Computed values

SiO2 on Si3N4, Si atom (bonded to 4 N at 1.71 to 1.84 Å; 3.1 Å from the defect's centre; 6.9 Å into the amorphous Si3N4 from the interface) at an N vacancy (charge -2; spin moment 1 μB; 4.6 Å into the amorphous Si3N4 from the interface) in a stack | HSE06 ΔSCF (remark: atoms' shifts narrowly missed their lab check; one small model of the interface; the mean of any spin-split line; atoms move off their sites; the frozen core made Si's shifts 12% too large in test molecules) | EB − ⟨EB⟩ for Si 2p (average taken inside the amorphous Si3N4 without the defect): -0.77 eV
amorphous HfO2 on amorphous SiO2, Si atom (bonded to 4 O at 1.61 to 1.64 Å; 5.6 Å from the defect's centre; 5.3 Å into the amorphous SiO2 from the interface) at interstitial H (charge -1; 3.0 Å into the amorphous SiO2 from the interface) in a stack | PBEsol ΔSCF on HSE06 geometries (remark: atoms' shifts narrowly missed their lab check; one small model of the interface; includes a wider rearrangement of the stack; the frozen core made Si's shifts 12% too large in test molecules) | EB − ⟨EB⟩ for Si 2p (average taken inside the amorphous SiO2 without the defect): 0.03 eV | initial-state contribution to the Si 2p core-level shift relative to the mean line position inside defect-free amorphous SiO2: 0.05 eV | final-state contribution to the Si 2p core-level shift relative to the mean line inside defect-free amorphous SiO2: -0.02 eV
HfO2 with an interfacial layer of SiO2 on Si0.5Ge0.5(001) strained to match silicon, Si atom (bonded to 1 H at 1.48 Å, 1 O at 1.66 Å, 1 Si at 2.32 Å and 1 Ge at 2.34 Å; 0.7 Å into the Si0.5Ge0.5 from the Si0.5Ge0.5/SiO2 interface at the channel's upper face) in a stack | r2SCAN ΔSCF on HSE06 geometries (remark: atoms' shifts narrowly missed their lab check; one small model of the interface; the alloy is an ordered stand-in; the frozen core made Si's shifts 12% too large in test molecules) | silicon 2p binding energy minus its average over the interior of the Si0.5Ge0.5: 0.99 eV
c-silicon, Pt_Si defect, charge 0, atom: Si with 3 Si at 2.33 to 2.34 Å and 1 Pt at 2.35 Å, 2.3 Å from the defect | PBEsol ΔSCF on r2SCAN geometries (remark: such values missed their lab check; the ground state's spin is unsure; one k-point can split like atoms by about 0.3 eV; the frozen core may make Si's shifts 10 to 20% too large) | Si 2p XPS chemical shift relative to the defect-free host: -0.60 eV